Calculated properties

## Nb lattice-matched in-plane to an Mo(100) substrate
DFT (PBEsol) results
remark: the same calculation in r2SCAN+rVV10 missed its lab check on wetting
energy change per atom on transferring metal from its unstrained bulk to monolayer 1 (negative when it wets): -0.48 eV
per-atom energy of added monolayer 2 with the unstrained bulk metal as zero: 0.01 eV
per-atom energy of added monolayer 3 with the unstrained bulk metal as zero: -0.08 eV
first-monolayer wetting energy per unit area relative to the bulk metal (negative = wetting): -0.79 J/m^2
E_buried − E_overlayer per film atom, for the first monolayer under the top substrate layer: 0.43 eV

## aqueous species Cu(C₄H₁₃N₃)(H₂O)₂²⁺, square pyramidal, doublet, ligand bound by 3 amine N; ligand, in any protonation state: diethylenetriamine
B3LYP-D4/C-PCM with no outer waters results
O-H bond distance (most positive H): 0.972 angstrom
ZPE correction: 629.5 kJ mol⁻¹
coordination number of the Cu center: 5

## O-deficient, La-doped monoclinic HfO₂ (P21/c), 12.5% of cation sites holding La and 3.12% of O sites empty for charge neutrality, film constrained in plane to the (001) net of the polar phase, biaxially strained by 0%, own lowest-energy orientation, alloy modeled by one Hf₂₈La₄O₆₂ SQS
r²SCAN+rVV10 results
mean BEC of La: 4.27 e
mean BEC of Hf: 5.09 e
mean BEC of O: -2.57 e

## SiF on a NiSi(010) surface terminated by both Ni and Si atoms (indexed with b < a < c)
optB88-vdW//rev-vdW-DF2 results
remark: the same calculation in rev-vdW-DF2 missed its lab check
E_form (ref. HF(g), SiH₄(g), H₂(g)): -2.04 eV

## an isolated pair of neutral Ne and Ag atoms, lowest electronic state found, positive if the Ag end is positive
scalar-relativistic r²SCAN results
μ(R = 1.8 Å): -2.43 D
μ(R = 2 Å): -1.91 D
μ(R = 2.2 Å): -1.46 D
μ(R = 2.4 Å): -1.08 D
μ(R = 2.6 Å): -0.79 D
μ(R = 2.8 Å): -0.56 D

## gaseous SO2H2, name: dihydridodioxosulfur
ωB97M-V//ωB97X-D3(BJ) results
remark: the ion is at best metastable; a dipole-bound anion wouldn't show in this basis
electron affinity E(optimized neutral) − E(optimized anion): -0.08 eV

## Ru(0001) with 4.0×10¹⁴ F/cm² on its terrace, etch step *RuO + *F → RuOF(g) (the Ru is an adatom, and takes F from the terrace), lateral cell area of 1.01 nm²
r²SCAN+rVV10 results
remark: a structure isn't fully relaxed
ZPVE correction to the reaction barrier: -0.02 eV

## Sn substituting for Ga near the a-Al₂O₃/a-InGaZnO₄ interface, 6.9 Å from interface 1 on the amorphous InGaZnO₄ side
hybrid DFT (HSE06) results
remark: one site in one model; shallow levels aren't counted
thermodynamically stable charge state for all Fermi levels in the gap of amorphous InGaZnO₄: 1 e

## substrate-free Hf₀.₅Zr₀.₅O₂ film 8 cation layers thick, cut parallel to the (011) plane of the monoclinic P21/c crystal, alternating planes of hafnium and zirconium, subjected to a biaxial strain of -3%, pristine surfaces
LDA on r²SCAN+rVV10 geometries results
remark: not checked against measurements
specific surface energy (mean of both faces, relative to the equally strained crystal): 1.81 J/m^2
formation energy from unstrained monoclinic (P21/c) bulk: 529.9 meV per cation
energy of the corresponding bulk at the same strain with respect to unstrained monoclinic (P21/c) bulk: 30.2 meV per cation
vacuum-level difference ΔE_vac between the two sides (absolute value): 0.08 eV

## CH₂OH(ads) on Mo₅Si₃(110) with Si termination
rev-vdW-DF2 results
nearest-neighbour C_ads–Mo_surf distance: 2.21 angstrom
nearest-neighbour O_ads–Mo_surf distance: 2.19 angstrom
d(C–H) in the adsorbate: 1.10 angstrom
d(C–O) in the adsorbate: 1.48 angstrom
d(O–H) in the adsorbate: 0.98 angstrom

## dissociation of gaseous Co(CO)(NO)(PF₃) into Co(CO)(PF₃) and NO
PBE0-D3(BJ)//ωB97X-D3(BJ) results
remark: not checked against measurements; the double hybrid and the other functionals disagree
bond dissociation energy at 0 K: 2.01 eV

## interstitial H near the interface of HfO2/SiO2 on Si0.75Ge0.25(001) strained to Si, 1.6 Å into the amorphous SiO2 from interface 1, the upper (001) face of Si0.75Ge0.25 against SiO2, bonded to 1 O at charge +1, bonded to 1 Si at charge -1
hybrid DFT (HSE06) results
remark: one site in one model; a lower state of another sort isn't counted; its depth differs with its charge; this method missed its lab check
Hubbard U of the defect level, U_eff, with q = 0 as the middle charge state: -2.59 eV

## layered hexagonal Al₀.₇₅Sc₀.₂₅N doped with 12.5 cat% Y, held flat, fully relaxed, single Al₃₀Sc₁₂Y₆N₄₈ SQS
DFT (r2SCAN) results
remark: not checked against measurements
a-axis lattice parameter: 3.489 angstrom
c-axis length: 4.387 angstrom

## the gas-phase reaction HMe-amd → CH3NC(CH3)NH + CH3, HMe-amd: N,N'-dimethylacetamidine
a collision-limit estimate on r²SCAN-D4//PBE0-D3(BJ) with Lindemann falloff results
remark: not checked against measurements
log10 of the upper limit to the rate constant in s⁻¹ at 300 °C in 100 Pa of N₂: -8.6

## diamond cubic silicon (Fd3̄m), substitutional nitrogen dopant, Δμi = 0 for all elements, relative to the elemental phases
r²SCAN with HSE06 band edges results
remark: not checked against measurements
energy of defect formation with the Fermi level at the gap centre: 1.58 eV
q minimizing the formation energy E_f(q) at EF = Eg/2 above the VBM: 0.00 e

## RuO₄ adsorption complex on hydroxylated wz-ZnO(101̄0) (3.0 terminal OH/nm², 3.0 bridging OH/nm², 3.0 H₂O/nm²), molecularly adsorbed at 0.75 per nm²
r²SCAN+rVV10 results
closest nonbonded contact between adsorbate Ru and surface O: 3.08 angstrom
maximum change in Ru–O bond length upon adsorption: 0.011 angstrom

## amorphous MoO3 with 4.1 OH per nm² (a model of molybdenum's native oxide), reaction Ru(tmm)(CO)3 → Ru(tmm)(CO)2* + CO (Ru(tmm)(CO)3 = tricarbonyl(trimethylenemethane)ruthenium), 1.46 nm² cell, gas at 10 Pa
transition-state theory on rev-vdW-DF2//r²SCAN+rVV10 results
remark: this method missed its lab check on sticking probabilities; a lower path may exist; its electronic state is in doubt; may be too low, as electrons probably enter the slab's coarsely sampled conduction band; one patch of a glass that a learned potential made; with estimated vibrations
log10 of the net rate per site in s⁻¹ at 150 °C, ignoring competing reactions: -15.1
log10 of the net rate per site in s⁻¹ at 250 °C, ignoring competing reactions: -12.3
log10 of the net rate per site in s⁻¹ at 350 °C, ignoring competing reactions: -10.3
log10 of the net rate per site in s⁻¹ at 450 °C, ignoring competing reactions: -8.9

## one Rh atom on free-standing monolayer 1T-SnS2 with one S vacancy in the upper face
HSE06+rVV10 on r²SCAN+rVV10 geometries results
remark: not checked against measurements
ΔE‡ for passage through the sheet from the most stable site: 2.22 eV

## the reaction CHNH2* → CHNH* + H* on Si-terminated tetragonal MoSi2(112)
harmonic transition-state theory on optB88-vdW//rev-vdW-DF2 results
remark: the same calculation in rev-vdW-DF2 missed its lab check on barriers
log10 of the reverse reaction rate per site in s⁻¹ at unit coverages and 300 °C: 1.8

## gaseous trihydrido(trimethylamine)aluminium (AlH3(NMe3)), Al atom (bonded to 3 H and N), isolated-molecule calculation
HSE06 ΔSCF on r²SCAN+rVV10 geometries results
remark: its lab check passed, but lacked some of these elements
Al 2p3/2 core-level shift with respect to Al bound to 3 Cl atoms in gaseous AlCl₃: -4.22 eV

## OH-terminated amorphous SiO₂ (4.1 OH nm⁻²), bis(acetylacetonato)dicarbonylruthenium adsorbed, 1.45 nm² periodic slab, gas held at 10 Pa
transition-state theory on optB88-vdW//r²SCAN+rVV10 results
remark: not checked against measurements; one patch of a glass that a learned potential made; the slab has a lower form
log10(equilibrium coverage) of the molecularly adsorbed species at 250 °C, as a fraction of sites and with reactions neglected: -2.3

## a free-standing (011) film of 8 cation layers cut from polar orthorhombic (Pca21) ZrO2, polar axis c, with 1 × (O replaced by 2 Cl) on each face per 38 Å² cell, faces named by its polarization as cut
r²SCAN+rVV10 results
remark: not checked against measurements; the film left that phase as it relaxed, and what it became depends on the search
relative change in interlayer spacing from the bulk value for cation layers 1 and 2 (layer 1 at the positive face of the polarisation): -14.9 %
relative change in interlayer spacing from the bulk value for cation layers 2 and 3 (layer 1 at the positive face of the polarisation): 9.7 %
relative change in interlayer spacing from the bulk value for cation layers 3 and 4 (layer 1 at the positive face of the polarisation): -4.4 %
relative change in interlayer spacing from the bulk value for cation layers 4 and 5 (layer 1 at the positive face of the polarisation): 4.3 %
relative change in interlayer spacing from the bulk value for cation layers 5 and 6 (layer 1 at the positive face of the polarisation): -4.4 %
relative change in interlayer spacing from the bulk value for cation layers 6 and 7 (layer 1 at the positive face of the polarisation): 9.6 %

## bond scission of adsorbed Co(CH₂CHCH₂)(CO)₃ that gives Co(CO)₃* and CH₂CHCH₂* on the Si-terminated (111) surface of CoSi₂
harmonic transition-state theory on rev-vdW-DF2 results
remark: this method missed its lab check on barriers; DFT didn't follow the whole path
log10 of the reverse reaction rate per site in s⁻¹ at unit coverages and 300 °C: -8.5
log10 of the reactive sticking probability at 300 °C: -7.7

## amorphous Ga-Zn mixed oxide with a molar Ga-to-Zn ratio of 5:1, Ga atom (bonded to 4 O; to 5 O without the defect; 3.82 Å from the defect) at interstitial H (charge -1; as H on metal; nearest metals Ga at 1.5 Å, Ga at 1.8 Å, Ga at 3.0 Å, Ga at 3.1 Å and Ga at 3.2 Å)
DFT (r2SCAN) results
remark: not checked against measurements; a learned potential made the glass; usually not the lowest form at this charge; without the cell's charged background, about 0.2 eV higher per unit of positive charge; with the core hole its sign may differ
initial-state Ga 1s core-level binding energy shift relative to the Ga average in the defect-free film: -0.22 eV
initial-state contribution to the Ga 1s binding energy shift, referenced to the same atom with no defect present: -0.31 eV